Simulation summary

Si(001)-(2×1):Cl surface, band of the Ge-Cl stretch of Cl bonded to Ge (one mode per cell) at the reacting site before the step H(g) + Cl* → HCl(g) (at a surface Ge atom next to Ge), lateral cell size 2.4 nm²
functional: DFT (PBEsol)
remark: not checked against measurements
IR band intensity per simulation cell (electric field along the surface normal): 7.5 km/mol

a-SiO₂ (4.1 OH/nm²), band of the torsion of OH bonded to Si (one mode per cell) at the reacting site before the step O-SiHCl2* + H2O → O-SiHCl(OH)* + HCl (earlier: SiHCl3 binds at O-H and loses Cl as HCl), lateral cell size 1.5 nm²
functional: r²SCAN+rVV10
remark: not checked against measurements; one small patch, and a learned potential made the glass; less sure, as it couples to atoms that were held
IR band intensity per simulation cell (electric field along the surface normal): 8.8 km/mol

β-Si3N4(0001) with 6.0 NH2 and 6.0 NH per nm², band of the antisymmetric N-H stretch of weakly hydrogen-bonded NH2 bonded to Si (one mode per cell) at the reacting site after the step N-H* + SiMe3Cl → N-SiMe3* + HCl, 1.5 nm² cell
functional: DFT (PBEsol)
remark: not checked against measurements; the product may have lower forms; rough, from few k-points
infrared intensity per cell, sum of the two in-plane polarizations: 140 km/mol

OH-covered monoclinic HfO₂(1̄11) (2.3 terminal OH nm⁻², 2.3 bridging OH nm⁻²), band of the antisymmetric Mo-C stretch of C bonded to Mo and O (mixed with the skeletal bend at Mo bonded to five C and O; skeletal bend at C bonded to Mo and O; the lower in wavenumber of 2 such; one mode per cell) at the reacting site after the step Mo(CO)6 → Mo(CO)5* + CO, lateral cell size 1.3 nm²
functional: rev-vdW-DF2
remark: not checked against measurements; the product may have lower forms
IR band intensity per simulation cell (electric field along the surface normal): 0.7 km/mol